Simulation summary

- perovskite BaTiO3 with 2 K for Ba and 2 Nb for Ti in 8 formula units, one quasi-random cell, stress-free, space group Cm, pseudocubic axes a ≤ b ≤ c: PBEsol on r2SCAN+rVV10 geometries (remark: not checked against measurements) mean Born dynamical charge of oxygen in the a direction -3.10 e, bb component of the Born effective charge tensor averaged over O sites -3.10 e, average Born effective charge of O along the c axis -2.87 e
- perovskite (BaTiO3)_8 containing 1 Ba-site Bi and 1 Ti-site Sc, single quasirandom supercell, fully relaxed at zero pressure, R3m phase, pseudocubic lattice parameters a ≤ b ≤ c: PBEsol on r2SCAN+rVV10 geometries (remark: not checked against measurements) mean Born dynamical charge of oxygen in the a direction -2.92 e, bb component of the Born effective charge tensor averaged over O sites -2.92 e, average Born effective charge of O along the c axis -2.92 e